rearranged form of amorphous Al2O3 with OH, then modified (added HF: 0.9 per nm²), recoil ejection of AlF(OH) from the surface, kick along the outward normal to the group AlF(OH) as a whole, which has 2 Al-O bonds to the surface and whose Al lies 2.05 Å below the highest atom, 1.11 nm² cell at 0 K
functional: HSE06 on r2SCAN geometries
remark: not checked against measurements; a learned potential made the glass
neutral AlF(OH) removal energy at frozen geometry: 8.61 eV

Mo (space group #229), pair of substitutional Al and Ti atoms on the Mo sublattice, supercell, N$_{sites}$ = 108
functional: r²SCAN
remark: this method missed its lab check on indium's pairs in Cu and Ag
binding energy (most stable structure identified, positive for attraction and negative for repulsion): -0.019 eV

In$_{2}$O$_{3}$ in the amorphous phase, O atom (neighbours In at 2.15 Å (which has 5 O), In at 2.22 Å (6 O), In at 2.23 Å (5 O), In at 2.33 Å (6 O)), no defects, quench #5, broadening = 1 eV, energy calibrated to expt. ZnO peak
functional: r2SCAN with a full core hole
remark: such values missed their lab check; a learned potential made the glass
O K-edge absorption onset at a cross section of 0.25 Mb: 531.59 eV
intensity-weighted mean energy of the O K-edge absorption (528–548 eV): 537.78 eV
oxygen K-edge absorption peak energy (1st of 4 peaks): 533.4 eV
E$_{peak}$ (O K-edge XAS, 2nd of 4 peaks): 535.8 eV
O K-edge photoabsorption peak location (no. 3 of 4): 537.7 eV
O K-edge XANES peak energy (peak 4 of 4): 540.9 eV

AlSb (space group #216), Al recoil, single 20.6 eV recoil along [-1 0.15 0.55] in a 144-atom cell at 0 K, 4-fold Sb coordination, launched 46° from the vector to a bonded neighbour, initial line of flight passing 1.2 Å from the Sb atom 5.0 Å ahead
functional: PBEsol on r2SCAN geometries
remark: not checked against measurements
stored defect energy after relaxation: 3.81 eV

gas-phase abstraction Pt(MeCp)(CH3)3 + CF3 → Pt(MeCp)(CH2)(CH3)2 + CHF3
functional: ωB97X-D3(BJ)
length of the first reactant's carbon–hydrogen bond undergoing reaction: 1.10 Å
Mayer bond order of the reacting C-H bond in the first reactant: 0.96
Hirshfeld partial charge on the Pt atom of the first reactant: 0.49 e
reaction-centre C charge in the first reactant by Hirshfeld partitioning: -0.22 e

interstitially incorporated P in amorphous Ta$_{4}$N, relaxed from the largest voids, site-averaged
functional: r²SCAN
remark: not checked against measurements; a learned potential made the glass
incorporation energy with respect to bulk P: -2.50 eV

gaseous GeH3Ph, name: phenylgermane
functional: binary-encounter-Bethe (BEB) theory on G0W0 levels//ωB97X-D3(BJ)
remark: not checked against measurements
total electron-impact ionization cross section at 70 eV: 18.7 Å²
total electron-impact ionization cross section at 100 eV: 17.9 Å²
total electron-impact ionization cross section at 200 eV: 13.8 Å²
total electron-impact ionization cross section at 500 eV: 7.92 Å²
total electron-impact ionization cross section at 1000 eV: 4.76 Å²

a-GaZnO (Ga:Zn = 1:5), Zn atom (neighbours O at 2.00, 2.00, 2.03 and 2.08 Å; nearest metal Zn at 2.91 Å; 3.36 Å from the defect) at an O vacancy holding one H (charge 0; as H on metal; the missing O was bonded to 2 Ga and 1 Zn; nearest metals Ga at 1.7 Å, Zn at 2.0 Å, Ga at 2.9 Å, Zn at 3.0 Å and Zn at 3.3 Å)
functional: r²SCAN
remark: not checked against measurements; a learned potential made the glass; it may ionize in a larger cell; the isotropic part lacks core polarization; this form is never the stable one in HSE06
a$_{iso}$(⁶⁷Zn): 46.8 MHz
principal ⁶⁷Zn hyperfine coupling constant of smallest magnitude: 42.7 MHz
⁶⁷Zn hyperfine coupling A$_{yy}$ (intermediate-magnitude principal value): 46.4 MHz
largest-magnitude principal component of the zinc-67 hyperfine interaction: 51.2 MHz